{"compound": "monoclinic C₁₄H₁₄Zr", "space_group": "Cc, No. 9", "method": "r2SCAN+rVV10", "energy offset between the first and second valence bands [eV]": 0.00}
{"compound": "rhombohedral Hf₂BSe", "space_group": "R3̄m, No. 166", "method": "r2SCAN", "magnitude of e²qQ/h at the B site [MHz]": 0.082, "highest pure quadrupole resonance frequency of boron [MHz]": 0.041, "V_zz(Se) [×10²¹ V/m²]": 4.99, "EFG asymmetry (Se)": 0.00}
{"compound": "trigonal Cs₃K₂PuF₉", "space_group": "P3̄m1, No. 164", "method": "r2SCAN shifted to the HSE06 gap", "static index of refraction (electronic only)": 1.45, "electronic part of the relative permittivity (ε_el)": 2.09, "optical constant n at 589 nm": 1.45, "long-wavelength refractive-index anisotropy": 0.019, "Δn(589 nm)": 0.021, "V-number": 84}
{"compound": "monoclinic LaSbS₃", "space_group": "P2₁/c, No. 14", "method": "HSE06", "theoretical minimum direct band gap [eV]": 2.51, "theoretical electronic band gap E_g with SOC included [eV]": 2.24, "theoretical SOC-corrected minimum direct gap [eV]": 2.48}
{"compound": "Sr3Ag8Al3", "space_group": "C2/m", "method": "r2SCAN", "E_f [eV atom⁻¹]": -0.2}
{"compound": "orthorhombic Co₃Rh₂", "space_group": "Immm, No. 71", "method": "r2SCAN", "reflectivity for light of wavelength 450 nm [%]": 64, "reflectivity for light of wavelength 550 nm [%]": 66, "reflectivity for light of wavelength 633 nm [%]": 67, "reflectivity for light of wavelength 650 nm [%]": 67}
{"compound": "SrSn3S4", "space_group": "Pm", "method": "r2SCAN+rVV10", "theoretical SOC-corrected minimum direct gap [eV]": 0.87}
{"compound": "Sc2AgGa3", "space_group": "Pmm2", "method": "r2SCAN", "V_zz(Ag) [×10²¹ V/m²]": 13.8, "EFG asymmetry (Ag)": 0.14}
{"compound": "tetragonal KCmMo₂O₈", "space_group": "I4̄, No. 82", "method": "r2SCAN shifted to the HSE06 gap", "n(E ⊥ c) at 589 nm": 2.13, "RI at 589 nm (along c)": 2.07}
{"compound": "tetragonal Cs₃Ca₂At₂Br₅", "space_group": "I4/mmm, No. 139", "method": "r2SCAN+rVV10", "electron density-of-states effective mass [mₑ]": 0.32, "effective density of states in the conduction band at 300 K [per cm³]": 4.6e+18, "ΔE to next CB [eV]": 0.08, "hole effective mass [mₑ]": 3.0, "density-of-states mass m_d* for holes [mₑ]": 7.5, "300 K effective density of valence-band states N_V [per cm³]": 5.1e+20}
{"compound": "orthorhombic Ti₂Co₃Ni₃", "space_group": "Pmmm, No. 47", "method": "r2SCAN", "resistivity–mean free path product along the worst axis [×10⁻¹⁶ Ω m²]": 23.4, "charge-current spin polarization P_j [%]": -14}
{"compound": "CaTi(PO4)2", "space_group": "C2/c", "method": "r2SCAN", "magnitude of e²qQ/h at the Ti site [MHz]": 37.4, "highest pure quadrupole resonance frequency of titanium [MHz]": 8.01, "V_zz(P) [×10²¹ V/m²]": -3.00, "EFG asymmetry (P)": 0.31}